DFT results

Ca2TeSe (P4/nmm), 2 + 2 superlattice | GGA-PBEsol | mean atomic volume: 28.4 A^3/atom